First-principles data

| Crystal | Symmetry | Case | Method | Result |
|---|---|---|---|---|
| In2GaN3 | P-4m2 | - | r2SCAN meta-GGA | calculated smallest valence-to-conduction band gap at the same k-point 0.313 eV |
| S | C2/c | strained +4.5% in shear between [010] and [001] | HSE06+D3 | calculated smallest valence-to-conduction band gap at the same k-point 3.153 eV; reciprocal of the direction-averaged inverse hole effective mass 0.600 mₑ; elastic strain energy 0.887 meV atom⁻¹; shear stress τ 0.232 GPa |
| Rb2TaNbO6 | Imm2 | - | HSE06 hybrid DFT | calculated smallest valence-to-conduction band gap at the same k-point 3.853 eV |
| LaKF4 | P4/mmm | - | TASK | calculated smallest valence-to-conduction band gap at the same k-point 8.293 eV |